compound & symmetry & theory & result \\
\hline
CoYSb$_2$ & P4/nmm & r2SCAN & shear elastic modulus 44 GPa; elastic modulus 111 GPa \\
In$_2$SrAs$_2$ & P6$_3$/mmc & HSE06 with spin-orbit coupling where it matters, at 300 K & electron density-of-states effective mass (HSE06) 0.04 m0 \\